Computed values

Formula  Case  Functional  Remark  Total spin moment in charge state +7 [μ_B]
O-site C with added H close to the a-Al$_2$O$_3$/a-In$_3$GaZn$_2$O$_8$ interface  2.3 Å into the amorphous In3GaZn2O8 from interface 1  DFT-HSE06  one site in one model; the passivant doesn't stay bonded at the defect; its depth differs with its charge  0.00